Crystal; Symmetry; Case; measured; Functional; Theoretical direct band gap [eV]
Cd₃ZnSSe₃; Pm; biaxially strained by +2.4% in the (001) plane; -; PBE0@PBE; 2.023
FeOF; Pmn2₁; biaxially strained by -1.2% in the (001) plane; -; r2SCAN; 1.781
WS2; P63/mmc; +1% biaxial strain in the (0001) plane, other dimensions held; unstrained WS2 (P63/mmc): smallest direct gap = 1.98 eV (300 K, A exciton transition energy, exciton binding not added); r2SCAN; 1.794
ZrSn₃S₂Se₆; P3m1; -; -; HSE06@PBE; 1.568